Simulation summary

BaSi2 [P4332, no. 212] by r²SCAN shifted to the HSE06 gap => refractive index at long wavelengths 4.66, electronic permittivity 21.7, refractive index at 589 nm 5.32, onset of direct absorption at 1 per μm 0.48 eV, calculated onset above band gap 0.11 eV, onset of direct absorption at 10 per μm 1.34 eV
Rb3Pr2SmO6 [C2/m] by r²SCAN shifted to the HSE06 gap => refractive index at long wavelengths 1.86, electronic permittivity 3.45, refractive index at 589 nm 1.89, birefringence at long wavelengths 0.082, birefringence at 589 nm 0.089, Abbe number 36
Ag4ScF7 [C2/m, no. 12] by r²SCAN shifted to the HSE06 gap => refractive index at long wavelengths 1.72, electronic permittivity 2.96, refractive index at 589 nm 1.76, birefringence at long wavelengths 0.065, birefringence at 589 nm 0.071, onset of direct absorption at 1 per μm 3.14 eV
KCrF6 [R-3, no. 148] by r²SCAN+U shifted to the HSE06 gap => refractive index at long wavelengths 1.69, electronic permittivity 2.87, refractive index at 589 nm 1.75, birefringence at long wavelengths 0.008, birefringence at 589 nm 0.011, Abbe number 16
LaSe2F [P-1, no. 2] by r²SCAN shifted to the HSE06 gap => refractive index at long wavelengths 2.43, electronic permittivity 5.92, refractive index at 589 nm 2.68, birefringence at long wavelengths 0.360, birefringence at 589 nm 0.521, onset of direct absorption at 1 per μm 2.17 eV
LiN3·H2O [P63/mcm] by r²SCAN shifted to the HSE06 gap => refractive index at long wavelengths 1.74, electronic permittivity 3.04, refractive index at 589 nm 1.78, birefringence at long wavelengths 0.445, birefringence at 589 nm 0.486, Abbe number 27
Sr2BN2F [Pnma, no. 62] by r²SCAN shifted to the HSE06 gap => refractive index at long wavelengths 1.85, electronic permittivity 3.42, refractive index at 589 nm 1.89, birefringence at long wavelengths 0.160, birefringence at 589 nm 0.184, Abbe number 27
cubic antiperovskite K3OBr by r²SCAN+rVV10 shifted to the HSE06 gap => refractive index at long wavelengths 1.64, electronic permittivity 2.70, refractive index at 589 nm 1.73, onset of direct absorption at 1 per μm 2.23 eV, calculated onset above band gap 0.03 eV, onset of direct absorption at 10 per μm 5.46 eV